First-principles data

Ru2CuPtO8 in #71 by PET-OMat-S (machine-learned potential) → bulk modulus B0 202 GPa